First-principles data

Within HSE06, a vacancy of Si next to a vacancy of Si in diamond cubic Si (Fd-3m) (charge +1, spin 1/2, about C2h symmetry, nucleus: Si with 4 Si at 2.35 to 2.37 Å, 3.8 Å from the atom with the most spin, mean of 2 alike) (remark: the ground state is unsure; not the lowest state that a search found) is found to have a ∫(ρ↑ − ρ↓) dV over the atom's Voronoi cell of 0.022 electrons, a PAW-sphere s spin population of the atom of 0.002 electrons and an integrated p spin density inside the atomic PAW sphere of 0.007 electrons.